Calculated properties

At the DFT (PBEsol) level, substitutional Ru on the Si site at the Si-terminated CoSi2(111)/Ta-terminated WC-type TaN(0001) coincidence interface (1 solute per 0.86 nm², 7:12 surface unit cell match, twist angle 10.9°, TaN strain -2.2% and -2.2%) (remark: the same calculation in r2SCAN missed its lab check; an idealized interface, with no sites tried inside the TaN; may depend strongly on the coverage; the conductor would break within itself first) shows a change in Griffith work of interfacial separation per solute atom (Rice-Wang, negative if embrittling), solute on the CoSi2 fracture surface of 0.27 eV.